Calculated properties

* Pb_i in a-SiN:H ([H] = 20 at.%), charge state +3, averaged over the lowest-energy site in each cell: r²SCAN (remark: this method missed its lab check; the glass is a bond-switching model; charge or spin leaves the guest in some cells; the guest binds to a flaw of the glass in some cells) distance from Pb to its nearest atom 2.57 Å